First-principles data

With DD-r2SCAN, we obtain for interstitial O in monoclinic ZrO2 (P21/c) (net spin 0 μB at charge +2 and 1 μB at charge +1) (remark: a lower electronic state was found; one charge is never the lowest (negative U); the carrier changes its orbital on the way; the host also self-traps holes; such barriers missed their lab check, and real ones can be far lower) a classical capture barrier from the configuration-coordinate curves (hole capture at charge +1) of 0.10 eV. Calculations on a nearest-neighbor H_i–H_i pair in β-Si3N4 (net spin moment: 0 μB for charge +2, 1 μB for charge +1) with r2SCAN (remark: one charge is never the lowest (negative U); the pair isn't bound at some charges; one vibration describes it poorly; from an extrapolated curve; such barriers missed their lab check, and real ones can be far lower) yield a classical capture barrier from the configuration-coordinate curves (electron capture at charge +2) of 0.02 eV, a Marcus capture barrier (electron capture at charge +2) of 0.12 eV and a Marcus capture barrier (hole capture at charge +1) of 0.00 eV. Calculations on vanadium (V, which isn't a vacancy) on Si's site next to interstitial H in 4H-SiC (P63mc) (on the quasi-cubic site of Si, net spin 1 μB at charge -1 and 2 μB at charge -2) with HSE06 (remark: such barriers missed their lab check, and real ones can be far lower) yield a classical capture barrier from the configuration-coordinate curves (electron capture at charge -1) of 0.07 eV and a Marcus capture barrier (electron capture at charge -1) of 0.07 eV. With DD-r2SCAN, we obtain for F_O in rutile TiO2 (P4_2/mnm) (net spin moment: 0 μB for charge +1, 1 μB for charge 0) (remark: depends on the cell's size; from an extrapolated curve; such barriers missed their lab check, and real ones can be far lower) a classical capture barrier from the configuration-coordinate curves (electron capture at charge +1) of 0.10 eV and a Marcus capture barrier (electron capture at charge +1) of 0.10 eV. With HISS, we obtain for P_Si in Si2N2O (Cmc2_1) (net spin moment: 1 μB for charge 0, 0 μB for charge -1) (remark: one charge is never the lowest (negative U); it has rearranged away from the named sites; one vibration describes it poorly; from an extrapolated curve; such barriers missed their lab check, and real ones can be far lower) a classical capture barrier from the configuration-coordinate curves (hole capture at charge -1) of 1.06 eV. Calculations on K on Al's site in wurtzite AlN (P63mc) (net spin 1 μB at charge -1 and 0 μB at charge -2) with DD-r2SCAN (remark: from an extrapolated curve; such barriers missed their lab check, and real ones can be far lower) yield a classical capture barrier from the configuration-coordinate curves (hole capture at charge -2) of 1.17 eV. Calculations on F_O in alpha-Al2O3 (R-3c) (net spin moment: 1 μB for charge 0, 0 μB for charge -1) with r2SCAN (remark: one charge is never the lowest (negative U); it has rearranged away from the named sites; one vibration describes it poorly; such barriers missed their lab check, and real ones can be far lower) yield a classical capture barrier from the configuration-coordinate curves (hole capture at charge -1) of 2.44 eV. With r2SCAN, we obtain for a nearest-neighbor Ge_Si–Na_i pair in alpha-quartz SiO2 (P3_221) (total magnetization (μB): 1 for q = 0, 0 for q = -1, metastable minimum for q = 0) (remark: it has rearranged away from the named sites; one charge is never the lowest (negative U); such barriers missed their lab check, and real ones can be far lower) a classical capture barrier from the configuration-coordinate curves (electron capture at charge 0) of 0.81 eV, a Marcus capture barrier (electron capture at charge 0) of 0.88 eV and a Marcus capture barrier (hole capture at charge -1) of 0.65 eV. Calculations on a nearest-neighbor Hf_In–V_O pair in bixbyite In2O3 (In site in a shell of 6 O, mean radius 2.19 Å, charge states +3 and +2 with net moments of 0 μB and 1 μB respectively) with r2SCAN (remark: the pair isn't bound at some charges; from an extrapolated curve; such barriers missed their lab check, and real ones can be far lower) yield a classical capture barrier from the configuration-coordinate curves (electron capture at charge +3) of 0.04 eV and a Marcus capture barrier (electron capture at charge +3) of 0.05 eV. Calculations on a nearest-neighbor S_O–V_O pair in ZnO (total magnetization (μB): 0 for q = +2, 1 for q = +1, metastable minimum for q = +1) with r2SCAN (remark: one charge is never the lowest (negative U); from an extrapolated curve; such barriers missed their lab check, and real ones can be far lower) yield a classical capture barrier from the configuration-coordinate curves (electron capture at charge +2) of 0.13 eV, a Marcus capture barrier (electron capture at charge +2) of 0.14 eV and a Marcus capture barrier (hole capture at charge +1) of 0.00 eV. Calculations on C on Ge's site next to N on Ge's site in diamond-cubic Ge (Fd-3m) (net spin 0 μB at charge -1 and 1 μB at charge -2, in a metastable form at charge -1) with r2SCAN (remark: it has rearranged away from the named sites; one charge is never the lowest (negative U); depends on the cell's size; such barriers missed their lab check, and real ones can be far lower) yield a classical capture barrier from the configuration-coordinate curves (electron capture at charge -1) of 0.09 eV and a Marcus capture barrier (electron capture at charge -1) of 0.20 eV. Calculations on Ag_Cd in CdTe (net spin moment: 1 μB for charge 0, 0 μB for charge -1) with r2SCAN (remark: depends on the cell's size; from an extrapolated curve; such barriers missed their lab check, and real ones can be far lower) yield a classical capture barrier from the configuration-coordinate curves (hole capture at charge -1) of 0.03 eV. Calculations on vanadium replacing Ga in monoclinic Ga2O3 (on Ga bonded to 4 O at 1.84 Å on average, magnetization 0 μB per cell at charge +2 and 1 μB per cell at charge +1, not the lowest-energy form at charge +1) with HISS (remark: such barriers missed their lab check, and real ones can be far lower) yield a classical capture barrier from the configuration-coordinate curves (electron capture at charge +2) of 0.57 eV and a Marcus capture barrier (electron capture at charge +2) of 0.58 eV. With r2SCAN, we obtain for Sb_Ga in GaP (net spin moment: 0 μB for charge +2, 1 μB for charge +1) (remark: from an extrapolated curve; such barriers missed their lab check, and real ones can be far lower) a classical capture barrier from the configuration-coordinate curves (electron capture at charge +2) of 1.31 eV. Calculations on a nearest-neighbor Zn_Si–Cu_i pair in Si (net spin moment: 1 μB for charge 0, 0 μB for charge -1) with HISS (remark: such barriers missed their lab check, and real ones can be far lower) yield a classical capture barrier from the configuration-coordinate curves (electron capture at charge 0) of 1.24 eV, a Marcus capture barrier (electron capture at charge 0) of 0.95 eV and a Marcus capture barrier (hole capture at charge -1) of 0.20 eV. Calculations on a nearest-neighbor Y_Hf–H_i pair in monoclinic HfO2 (P2_1/c) (total magnetization (μB): 1 for q = -1, 0 for q = -2, metastable minimum for q = -2) with r2SCAN (remark: one charge is never the lowest (negative U); the pair isn't bound at some charges; one charge would lose its carrier to a band; such barriers missed their lab check, and real ones can be far lower) yield a classical capture barrier from the configuration-coordinate curves (electron capture at charge -1) of 0.32 eV.